Calculated properties

Compound; Space group; Theory; Remark; E_form [eV per atom]; measured
Ni2CuIn; Pmmm; SCAN; -; 0.00; -
LiBS2; I-42d; HSE06; -; -0.89; -
Au3CoNi2O6; C2/m; r2SCAN; not the ground state; -0.83; -
Ag3NbSeTe3; R3m; PBEsol; -; -0.16; -
Ti3In; Pm-3n; mBEEF; -; -0.19; -
Ca4PCl5; C2/m; PET-OMat-S (machine-learned potential); -; -2.27; -
SrBiO3; R3; r2SCAN; -; -1.96; -
Cd3SSe2; P3m1; r2SCAN-L; -; -0.73; -
Mg3Au4Sn; Im-3m; LDA; doubtful: it includes the strain energy of another functional's geometry; -0.46; -
AlZn3; R-3m; r2SCAN; -; 0.04; -
Ta2NbSn2; P4/mbm; HSE06; -; 0.16; -
TiRu2; Cmcm; LDA; doubtful: it includes the strain energy of another functional's geometry; -0.19; -
RbCrTeS; Cm; WC; doubtful: it includes the strain energy of another functional's geometry; -0.75; -
sodium azide; I4/mcm; r2SCAN+D3(BJ)-ATM; -; -0.15; NaN3 (R-3m): formation enthalpy = 5.1 kcal/mol
MgZrIrIn; F-43m; PET-OMat-S (machine-learned potential); -; -0.47; -
Zr4InC2S; P-6m2; HSE06; doubtful: it includes the strain energy of another functional's geometry; -1.22; -
InNbF6; Fm-3m; HSE06; -; -2.95; -
SbAuNiSn; P3m1; SCAN; -; -0.25; -
TiNi2Pt2; C2/m; PBEsol; -; -0.53; -
Ti2CGe; R3m; HSE06; doubtful: it includes the strain energy of another functional's geometry; -0.90; -
BaAuSi2P3; P21/m; PBEsol; -; -0.50; -
Y3Ag3ZrTe8; R-3m; PET-OMAD-S (machine-learned potential); -; -0.82; -
Be2GePbP4; I-4; LAK; doubtful: it includes the strain energy of another functional's geometry; -0.16; -
SrYGa; I4/mmm; PBEsol; -; -0.35; -
AgTlTe; P4/nmm; r2SCAN+SOC; doubtful: it includes the strain energy of another functional's geometry; -0.21; AgTlTe (Pnma): formation enthalpy = -63.6 kJ/mol (298 K, EMF)
W2TiMoSi4; Pm; HSE06; doubtful: it includes the strain energy of another functional's geometry; -0.31; -
ScWN3; P21/m; LDA; doubtful: it includes the strain energy of another functional's geometry; -1.31; -
K2LiAs; R3m; PBEsol; -; -0.39; -
TiCu3; P4/mmm; r2SCAN; doubtful; 0.12; -
Ca2CdCuGa6; C222; r2SCAN; -; -0.41; -
CsAuCdTe2; Cmme; r2SCAN+D3(BJ); doubtful: it includes the strain energy of another functional's geometry; -0.68; -
Mg2Pb3; R-3m; PET-OMat-S (machine-learned potential); -; -0.01; -